Simulation summary

a-InGaZnO₄ (cooling rate 270 K/ps), In atom (neighbours O at 2.16, 2.17, 2.19 and 2.28 Å; H at 1.76 Å; nearest metal Zn at 3.07 Å; 1.76 Å from the defect) at interstitial H (charge -1; as H on metal; nearest metals In at 1.8 Å, Zn at 2.1 Å, In at 2.8 Å, Ga at 3.1 Å and Zn at 3.3 Å) by HSE06 on r²SCAN geometries (remark: such values missed their lab check, which had only other elements; a learned potential made the glass; usually not the lowest form at this charge; includes a lasting rearrangement of the glass) → ¹¹⁵In nuclear quadrupole coupling constant (C_Q) -370 MHz, EFG asymmetry parameter η 0.69